Calculated properties

formula	space group	method	remark	result
rhombohedral AlB₄Sb₃As₂	R3m	SCAN+rVV10	-	volume 18 Å³/atom
Ba3As2O8	R-3m	hybrid DFT (HSE06)	doubtful: two programs disagree under PBEsol	hole mass (harmonic mean over directions) 2.347 m_e